Computed values

According to ωB97X-D3(BJ), the gas-phase protolysis Ga(CH3)3 + HCl → Ga(CH3)2Cl + CH4 has a length of the reacting Ga–C bond in the first reactant of 1.97 Å, a Ga-C Mayer BO (reacting bond, reactant 1) of 1.03, a Hirshfeld partial charge on the Ga atom of the first reactant of 0.52 e, a second reactant's reacting H–Cl bond length of 1.28 Å and a Mayer bond order (MBO) of the reactive H–Cl bond in the second reactant of 0.99.

According to ωB97X-D3(BJ), gaseous GaMe2(NHMe)⁻ (doublet, anion of: dimethyl(methylamido)gallium) (remark: the ion is at best metastable) has a r(Ga-C) (center to ligand) of 2.027 Å, a Ga–N distance of 1.931 Å, a C-Ga-C bond angle of 114 degrees and a C–Ga–N angle of 108 degrees.

According to ωB97X-D3(BJ), gaseous GaMe(NHMe) (name: methyl(methylamido)gallium) has a r(Ga-C) (center to ligand) of 1.995 Å, a Ga–N distance of 1.834 Å and a C–Ga–N angle of 116 degrees.

At the PBE0-D3(BJ) level, gaseous GaMeF2 shows a Ga-C bond length (central atom to ligand) of 1.922 Å, a Ga-F bond length (central atom to ligand) of 1.740 Å, an IAO atomic charge at the Ga centre of 1.36 e and a QTAIM atomic charge q(Ga) at the central atom of 1.75 e.

According to ωB97X-D3(BJ), the reactant complex of the gas-phase protolysis Ga(C2H5)3 + CH3OH → Ga(C2H5)2(CH3O) + C2H6 (singlet) has a Ga-C bond length (bond that breaks during the reaction) of 1.99 Å, a Ga-C Mayer bond order (bond broken by the reaction) of 1.01, a H-O bond length (bond that breaks during the reaction) of 0.97 Å, a H-O Mayer bond order (bond broken by the reaction) of 0.94, a separation of the gallium and oxygen atoms between which the reaction forms a bond of 2.21 Å and a Mayer bond order of the new Ga–O bond made by the reaction of 0.27.

At the ωB97X-D3(BJ) level, gaseous GaMe2(GeH3)⁺ (doublet, cation of: (germyl)dimethylgallium) shows a r(Ga-C) (center to ligand) of 1.929 Å, a Ga–Ge distance of 2.757 Å, a C-Ga-C bond angle of 155 degrees, a smallest angle between Ga–C and Ga–Ge bonds at the same Ga atom of 102 degrees and a maximum C-Ga-Ge angle of 103 degrees.

According to ωB97X-D3(BJ), an intermediate in the gas-phase ligand-exchange reaction Ga(C2H5)3 + AlH3 → GaH(C2H5)2 + AlH2(C2H5) (singlet, both breaking and forming bonds present) has a Ga-C bond length (bond that breaks during the reaction) of 2.24 Å, a Ga-C Mayer bond order (bond broken by the reaction) of 0.46, an Al-H bond length (bond that breaks during the reaction) of 1.73 Å, an Al-H Mayer bond order (bond broken by the reaction) of 0.49, a separation of the gallium and hydrogen atoms between which the reaction forms a bond of 1.75 Å and a Mayer bond order of the new Ga–H bond made by the reaction of 0.43.

According to PBE0-D3(BJ), gaseous [GaMe2(NEt2)]2 has a Ga-C bond length (central atom to ligand) of 1.972 Å, a shortest Ga-N distance, centre to ligand of 2.030 Å, an upper end of the range of central Ga to ligand N distances of 2.040 Å, an IAO atomic charge at the Ga centre of 0.82 e, a QTAIM atomic charge q(Ga) at the central atom of 1.46 e and a M···M distance (M = central atom) of 2.891 Å.